formula	system	method	remark	result
polar orthorhombic (Pca21) HfO2 with Sc on 6.25% of the cation sites and compensating vacancies on 1.56% of the O sites	(111) film at 0% biaxial strain, one quasi-random Hf30Sc2O63 cell	r2SCAN+rVV10	-	average Z*_Born(Sc) 3.90 e; average Z*_Born(Hf) 5.17 e; average Z*_Born(O) -2.59 e
tetragonal (P42/nmc) HfO2 with Sc on 3.12% of the cation sites and F on 1.56% of the anion sites	stress-free, one quasi-random Hf31ScO63F cell	r2SCAN+rVV10	-	average Z*_Born(Sc) 3.95 e; average Z*_Born(Hf) 5.26 e; average Z*_Born(O) -2.63 e; average Z*_Born(F) -1.60 e
polar Pca2₁ phase of ZrO2 with 6.25 cat.% Sc and 6.25 cat.% Nb	zero stress, one Zr28Sc2Nb2O64 special quasirandom structure (SQS)	r2SCAN+rVV10	-	average Z*_Born(Sc) 4.07 e; average Z*_Born(Zr) 5.39 e; average Z*_Born(Nb) 6.25 e; average Z*_Born(O) -2.68 e
polar orthorhombic (Pca21) HfO2 with Sc on 3.12% of the cation sites and H on 1.56% of the anion sites	stress-free, one quasi-random Hf31ScO63H cell	r2SCAN+rVV10	-	average Z*_Born(Sc) 3.88 e; average Z*_Born(Hf) 5.19 e; average Z*_Born(O) -2.60 e; average Z*_Born(H) -0.97 e
polar orthorhombic (Pca21) HfO2 with Sc on 12.5% of the cation sites and Nb on 12.5% of the cation sites	stress-free, one quasi-random Hf24Sc4Nb4O64 cell	r2SCAN+rVV10	-	average Z*_Born(Sc) 4.03 e; average Z*_Born(Hf) 5.26 e; average Z*_Born(Nb) 6.20 e; average Z*_Born(O) -2.61 e
tetragonal (P42/nmc) phase of Hf0.5Zr0.5O2 doped with Sc on 6.25% of cation sites, with 1.56% of the O sites vacant for charge compensation	epitaxially strained to the (111) plane of the polar phase at +2% biaxial strain, in its own lowest-energy orientation, single Hf15Zr15Sc2O63 SQS	r2SCAN+rVV10	the tetragonal cell is distorted, and is tetragonal only on average	average Z*_Born(Sc) 3.90 e; average Z*_Born(Hf) 5.22 e; average Z*_Born(Zr) 5.31 e; average Z*_Born(O) -2.63 e
monoclinic ZrO2, space group P21/c, doped with scandium (6.25% of cation sites) and containing 1.56% compensating oxygen vacancies	epitaxially strained to the (111) plane of the polar phase at +2% biaxial strain, in its own lowest-energy orientation, single Zr30Sc2O63 SQS	r2SCAN+rVV10	-	average Z*_Born(Sc) 3.92 e; average Z*_Born(Zr) 5.29 e; average Z*_Born(O) -2.64 e
monoclinic (P21/c) Hf0.5Zr0.5O2 with Sc on 12.5% of the cation sites and compensating vacancies on 3.12% of the O sites	stress-free, one quasi-random Hf14Zr14Sc4O62 cell	r2SCAN+rVV10	-	average Z*_Born(Sc) 3.88 e; average Z*_Born(Hf) 5.12 e; average Z*_Born(Zr) 5.18 e; average Z*_Born(O) -2.58 e
tetragonal (P42/nmc) Hf0.5Zr0.5O2 with Sc on 6.25% of the cation sites and F on 3.12% of the anion sites	stress-free, one quasi-random Hf15Zr15Sc2O62F2 cell	r2SCAN+rVV10	the cell is held, and may deform if free	average Z*_Born(Sc) 3.95 e; average Z*_Born(Hf) 5.28 e; average Z*_Born(Zr) 5.37 e; average Z*_Born(O) -2.65 e; average Z*_Born(F) -1.58 e